Crystal & Symmetry & System & Method & Remark & Result \\
\hline
β-Si3N4 (0001) surface without adsorbates & - & surface N atom (bonded to 2 Si, and to C of the adsorbate; 0.3 Å below the adsorbate-free surface's top heavy atom; one of 2 alike) beside intact adsorbed CoCp(CO)2, adsorbate coverage of 0.67 per nm² & r²SCAN+rVV10 & the surface is metastable, as it has a lower form & shortest bond length N-Si 1.75 Å; longest bond length N-Si 1.77 Å; bond length N-C (to the adsorbate) 1.35 Å \\
p(2×1)-O/W(110) (0.5 ML, threefold hollow) & - & surface W atom (bonded to 2 O, H and 10 W; 1.2 Å below the adsorbate-free surface's top heavy atom) beside the adsorbed product of the step H2O → OH* + H* (H2O dissociates at a bond to H), adsorbate coverage of 0.88 per nm² & RPBE ΔSCF on r²SCAN+rVV10 geometries & its lab check passed, but had no case like this; the product may have lower forms & core-level W 4f7/2 binding energy (from the Fermi level, calibrated to one measured line) 31.73 eV; core-level W 4f7/2 binding-energy shift (relative to the substrate's own line) 0.34 eV \\
gaseous SiI3 & - & name: triiodosilyl radical & G0W0@ωB97X-D3(BJ)//ωB97X-D3(BJ) & not checked against measurements & binding energy of occupied level 7 (counted from the highest, with levels of like energy grouped) 12.2 eV; binding energy of occupied level 8 (counted from the highest, with levels of like energy grouped) 12.5 eV; binding energy of occupied level 9 (counted from the highest, with levels of like energy grouped) 15.7 eV; binding energy of occupied level 10 (counted from the highest, with levels of like energy grouped) 16.2 eV; binding energy of occupied level 11 (counted from the highest, with levels of like energy grouped) 21.4 eV; binding energy of occupied level 12 (counted from the highest, with levels of like energy grouped) 22.4 eV \\
SiC (silicon carbide) & F-43m, #216 & H_i at the core of the undissociated screw dislocation, Burgers vector 1/2⟨110⟩, line along ⟨110⟩, core structure: glide set, reconstructed with a double period, one defect per 12.3 Å of line & HSE06 on r²SCAN geometries & the same calculation in r2SCAN missed its lab check in Si & binding energy to the dislocation (positive if they attract, Fermi level 0.49 eV above the valence band) 2.07 eV; binding energy to the dislocation (positive if they attract, Fermi level 2.23 eV above the valence band) 1.91 eV \\
SiO2 (amorphous, 4.1 surface OH per nm²) & - & N atom (in C2H6NZr; bonded to 2 C and Zr) of the adsorbed product of the step O-H* + (O)2Zr(NMe2)2* → (O)3Zr(NMe2)* + HNMe2 (earlier: Zr(NMe2)4 binds at O-H and loses NMe2 as HNMe2, then the grafted group loses NMe2 as HNMe2 to another O-H), adsorbate coverage of 0.69 per nm² & PBEsol ΔSCF on r²SCAN+rVV10 geometries & its lab check passed, but had no case like this; one small patch, and a learned potential made the glass; the surface is metastable, as it has a lower form; the product may have lower forms & core-level N 1s binding energy (from the vacuum level of the adsorbate-free surface, calibrated to one measured line) 404.06 eV \\
amorphous indium zinc oxide with an atomic In:Zn ratio of 5:1 & - & O atom (bonded to 4 In at 2.12 to 2.25 Å), pristine, quenched model 6 & LAK on r²SCAN geometries & such values missed their lab check; a learned potential made the glass; the sign means little, as η is near 1 & quadrupole coupling C_Q of ¹⁷O -1.30 MHz \\
NH3-mediated oxidation of the Ge-H linkage of cluster GeH2(SiH3)-H (SiGe model) by H2O2 in H2O & - & one-step oxidation mechanism, with 3 additional explicit waters, etchant as a preformed complex at 1 M & PBE0-D3(BJ)/SMD//B3LYP-D4 & this method missed its lab check; B3LYP-D4 and ωB97M-V disagree, so the saddle may be misplaced; ωB97M-V's barriers for Ge and SiGe are far above those from measured etch rates & Gibbs energy barrier at 25 °C (largest rise from the reactants or any minimum reached first) 132.9 kJ/mol; log10 of the Eyring rate per bond in s⁻¹ (25 °C, 1 mol/L of preassociated etchant) -10.5 \\
β-Ga2O3 & C2/m & S on O's site next to a vacancy of Ga, on the Ga site with 4 O neighbours at a mean 1.84 Å and the O site with 3 Ga neighbours at a mean 1.87 Å, net spin 0 μB at charge +3 and 1 μB at charge +2 & DD-r²SCAN & it has rearranged away from the named sites; the same atoms are lower as another defect; one charge is never the lowest (negative U); one vibration describes it poorly; from an extrapolated curve; such values missed their lab check & Huang Rhys factor (charge +2, from the geometry of charge +3) 66 \\
amorphous In-Ga oxide (In:Ga = 2:1) & - & O atom (of a hydroxyl; neighbours Ga at 2.04 Å (which has 6 O), In at 2.32 Å (5 O), In at 2.39 Å (6 O); H at 0.971 Å; 0.97 Å from the defect) at interstitial H (charge +1; as a hydroxyl; nearest metals Ga at 2.4 Å, In at 2.6 Å, Ga at 2.9 Å, In at 2.9 Å and In at 3.1 Å), 1 eV broadening, energy scale calibrated to ZnO's measured peak & r²SCAN with a full core hole & not checked against measurements; a learned potential made the glass & peak cross-section of the O K-edge absorption (1st of 2 peaks) 1.57 Mb; peak cross-section of the O K-edge absorption (2nd of 2 peaks) 0.79 Mb \\
hydroxylated α-Al2O3(0001) surface with 15.3 nm⁻² of bridging OH & - & reaction O-H* + AlH3(NMe3) → O-AlH2(NMe3)* + H2 (first ligand exchange), slab area 1.37 nm² per cell & RPBE//r²SCAN+rVV10 & r2SCAN+rVV10 missed its lab check on barriers; a higher saddle may lie on the way & activation barrier (from the adsorbed state) 0.72 eV; transition-state energy (relative to the separated reactants) 0.50 eV; reverse barrier (from the adsorbed products) 0.92 eV \\
amorphous gallium zinc oxide with an atomic Ga:Zn ratio of 5:1 & - & O atom (neighbours Ga at 1.83 Å (which has 4 O), Ga at 1.90 Å (3 O), Zn at 1.99 Å (4 O); 3.01 Å from the defect) at an O vacancy (charge 0; the missing O was bonded to 2 Ga and 1 Zn; nearest metals Ga at 1.6 Å, Ga at 1.8 Å, Zn at 2.5 Å, Ga at 3.0 Å and Ga at 3.3 Å), broadening width 1 eV, energies corrected to reproduce the experimental peak in ZnO & LAK with a full core hole on r²SCAN geometries & not checked against measurements; a learned potential made the glass & peak cross-section of the O K-edge absorption (1st of 3 peaks) 1.11 Mb; peak cross-section of the O K-edge absorption (2nd of 3 peaks) 0.60 Mb; peak cross-section of the O K-edge absorption (3rd of 3 peaks) 0.54 Mb \\
surface reaction CH3OH* → CH3O* + H* over Ru(0001) in the presence of 2.5 adsorbed acac groups per nm² & - & 1.59 nm² cell, acac: acetylacetonate & harmonic transition-state theory on RPBE//rev-vdW-DF2 & - & log10 of the backward rate constant in s⁻¹ (300 °C, per site at unit coverages) -3.0 \\